Simulation summary

At the DFT-HSE06 level, the complex formed by substitutional indium and substitutional boron in silicon (Si) (net magnetization 1 μB (q = -1), 0 μB (q = -2)) (remark: the pair isn't bound at some charges) shows a transition level above valence band (-1/-2) of 0.62 eV and a transition level below conduction band (-1/-2) of 0.52 eV.

At the DD-r²SCAN level, Ru on Al's site in alpha-Al2O3 (space group R-3c) (net spin 3 μB at charge +2 and 2 μB at charge +1) shows a transition level above valence band (+2/+1) of 2.26 eV and a transition level below conduction band (+2/+1) of 7.89 eV.

At the DD-RSH-CAM level, Ag on Si's site in 4H-SiC (space group P63mc) (on the 2b site with 4 C neighbours at a mean 1.89 Å) (remark: less sure for a partly filled d or f shell) shows a transition level above valence band (-2/-3) of 2.64 eV and a transition level below conduction band (-2/-3) of 0.70 eV.

According to HSE06 on r²SCAN geometries, Ga interstitial in a-Si₃N₄ (averaged over the lowest-energy site in each cell) (remark: not checked against measurements; a learned potential made the glass; the guest binds to a flaw of the glass in some cells; charge or spin leaves the guest in some cells) has a transition level above valence band (+1/0) of 2.92 eV.